DFT results

According to r2SCAN+D3(BJ)-ATM, a Pd-on-Si substitution in wurtzite-derived BeSiN2 (1 in 16) has a total spin magnetic moment of the cell of 2 Bohr magnetons and a maximum local spin moment of 0.645 Bohr magnetons.
According to EV93, P substituting for Zn in wurtzite ZnTe (P63mc) (1 in 18) has a total spin magnetic moment of the cell of 0.993 Bohr magnetons and a maximum local spin moment of 0.284 Bohr magnetons.